DFT results

Calculations on HfGe2 (Cmcm) with DFT (r2SCAN) yield a direction-averaged CLTE at room temperature (full QHA with r2SCAN) of 10.9 ppm/K and a r²SCAN fraction of the positive part of CTE(300 K) compensated by modes with γ_i < 0 of 0.00 %.

Calculations on a (011)-oriented orthorhombic PdGe2 surface (#58) with DFT (r2SCAN) yield a WF of 4.57 eV.